Calculated properties

We ran DFT-r2SCAN on the (100) face of Sr2Ba2P2O [I4/mmm] (t_film = 9.6 Å) and found that its electron affinity is 1.33 eV.
We ran SCAN+rVV10 on the (11-20) surface of InAl3P2Sb2 [P3m1] (10.4 Å film) and found that its electron affinity is 3.93 eV.
When a S-for-Cl substitution (next to 1 Mg and 2 Mn) in a sheet of MnMg2Cl6 (1 in every 18 substituted) is calculated with r²SCAN+rVV10 (remark: doubtful), the electron affinity is 6.22 eV.
When the (010) face of Cd3SSeTe [Cc] (t_film = 7.5 Å) is calculated with DFT-PBEsol, the electron affinity is 4.20 eV.
When the (100) surface of BaS3 [Aea2] (3.4 Å film) is calculated with HISS, the electron affinity is 2.45 eV.
When the (10-11) face of SnLiAs [R-3m] (t_film = 10.8 Å) is calculated with GAM, the electron affinity is 3.28 eV.
When the (11-20) face of SrHSBr [P6_3mc] (t_film = 11.7 Å) is calculated with rev-vdW-DF2, the electron affinity is 2.43 eV.
When the (100) face of BiCa2F [P4/nmm] (t_film = 11.6 Å) is calculated with HSEsol+SOC, the electron affinity is 2.22 eV.
When the (11-20) face of ZnLiNaTe2 [P3m1] (t_film = 13.3 Å) is calculated with DFT (LDA), the electron affinity is 3.63 eV.
When a neutral Se vacancy (site 2 of 2) in a sheet of Zr3S2Se4 (27-atom cell) is calculated with HISS, the electron affinity is 4.80 eV.
We ran DFT-PBEsol on the (010) face of β-YF3-type GdF3 (t_film = 10.4 Å) and found that its electron affinity is 4.41 eV.
We ran DFT-PBEsol on the (11-20) face of CsClF6 [R-3] (t_film = 11.8 Å) and found that its electron affinity is 4.65 eV.
We ran DFT-PBEsol on the (101) face of GeSi2 [I4_1/amd] (slab thickness 15.2 Å, H-passivated) and found that its electron affinity is 3.72 eV.
When the (001) face of RhCa2F8 [C2/m] (t_film = 8.5 Å) is calculated with DFT-HSE06, the electron affinity is 5.53 eV.
When the (100) face of WLi2O4(IV) (t_film = 9.8 Å) is calculated with DFT-r2SCAN, the electron affinity is 1.81 eV.
When a neutral S-site vacancy (site 2 of 3) in a sheet of ZnPS3 (supercell of 30 atoms) is calculated with mBEEF (remark: doubtful), the electron affinity is 3.83 eV.
When an atomically thin sheet of Bi2Se2Te [R3m] (1-layer) is calculated with HSE06+D3 (remark: doubtful), the electron affinity is 4.39 eV.
We ran DFT-PBEsol on a (100)-cut slab of MgRb2HF3 (film thickness ca. 10 Å, Miller indices {100} in the underlying tetragonal lattice, K substitution at the outermost Rb positions) and found that its electron affinity is 0.81 eV.
We ran HISS+SOC on an atomically thin sheet of YHBrI [P-3m1] (number of layers: 3) (remark: doubtful) and found that its electron affinity is 2.38 eV.
We ran DFT-r2SCAN on the (010) surface of CdZn2O3 [Cc] (15.1 Å film) and found that its electron affinity is 4.86 eV.
We ran sX-LDA on the (010) face of MnSbS2Cl [Pnma] (t_film = 5.7 Å) (remark: not the ground state) and found that its electron affinity is 4.85 eV.
We ran WC on the (100) face of Pb2SeTe [Pmn2_1] (t_film = 11.4 Å) and found that its electron affinity is 4.06 eV.
When the (100) face of BiF3 [Pnma] (t_film = 16.3 Å) is calculated with HSE12s, the electron affinity is 2.63 eV.
We ran DFT-r2SCAN on the (001) surface of Cs2IrOCl5 [Cmcm] (12.9 Å film) and found that its electron affinity is 5.13 eV.
When the (11-20) face of AuSrAs [P-6m2] (t_film = 8.8 Å) is calculated with HSE12s (remark: doubtful: this k-mesh is coarse for a metal), the electron affinity is 3.23 eV.
When the (11-20) surface of Hf2TiSiC4 [P3m1] (5.1 Å film) is calculated with vdW-DF3-opt1, the electron affinity is 3.11 eV.
We ran DFT-r2SCAN on a Br-for-At substitution (2-fold site) in a sheet of LaAt3 (1 in every 24 substituted) and found that its electron affinity is 3.56 eV.
When the (010) face of Ag2SiSe3 [P2_1/c] (t_film = 6.9 Å) is calculated with HISS+SOC, the electron affinity is 3.67 eV.
We ran DFT-HSE06 on the (001) face of Ti2GeO6 [P4_2/mnm] (t_film = 4.4 Å) and found that its electron affinity is 3.12 eV.
When the (010) face of TiIn2F6 [C2/m] (t_film = 3.8 Å) is calculated with DFT-PBEsol, the electron affinity is 4.10 eV.
We ran WC on a neutral Ga-site vacancy in a sheet of GaSF (supercell of 48 atoms) (remark: doubtful) and found that its electron affinity is 6.47 eV.
When the (110) surface of ZnPo [F-43m] (15.5 Å film) is calculated with HISS, the electron affinity is 3.93 eV.